Simulation summary

In experiments on unstrained Se (P3121), the band gap is 1.8 eV (298 K). HSE06+D3(BJ) gives trigonal Se (space group P3121) (-3% biaxial strain in the (10-10) plane) a calculated energy gap of 1.6 eV. DFT-r2SCAN predicts that ZrGeO4 (space group I41/amd) (-0.5% biaxial strain in the (001) plane) has a calculated energy gap of 5.1 eV. B3PW91 predicts that Mg6SO3Se2 (space group P1) has a calculated energy gap of 3.1 eV. PBEsol+U gives Eu4SeTe3 (space group R-3m) a calculated energy gap of 0.0 eV. M06-HF gives Zn6S5Se (space group C222) a calculated energy gap of 8.2 eV. DFT-HSE06 predicts that HgCdTe2 (space group P3m1) (in the PbCdTe2 lattice) has a calculated energy gap of 0.2 eV. DD-RSH-CAM predicts that Al4PAs2Sb (space group I-42m) has a calculated energy gap of 1.8 eV. DFT-PBEsol predicts that WTiGeSi3 (space group P4/mmm) has a calculated energy gap of 0.0 eV. WC predicts that ZrNbN2 (space group P4/mmm) (+3.38% shear deformation between [110] and [001]) has a calculated energy gap of 0.0 eV. When Ta2Ni (C16, I4/mcm) is measured, the band gap is 0 eV (a metal, no gap). HISS+SOC predicts that Ta2Ni (space group P4/nmm) has a calculated energy gap of 0.0 eV. r2SCAN-L gives TiP (titanium phosphide) (space group R3m) a calculated energy gap of 0.0 eV. DFT (LDA) predicts that BaAg2Al (space group R-3m) (in the BaCu2Al lattice) has a calculated energy gap of 0.0 eV. WC predicts that CdHgZn2Se4 (space group P3m1) (remark: doubtful: the gap is so narrow that the bands may be crossed or inverted) has a calculated energy gap of 0.0 eV. rev-vdW-DF2 predicts that VTiCN (space group R3m) has a calculated energy gap of 0.0 eV. r2SCAN+D3(BJ) predicts that Be2F3I (space group Cm) has a calculated energy gap of 5.6 eV. In the lab, unstrained PtS (P42/mmc) shows an optical gap of 0.8 eV (300 K, direct). DFT-PBEsol gives tetragonal platinum(II) sulfide ((100) biaxial strain, ε = -4.5%) a calculated energy gap of 0.4 eV.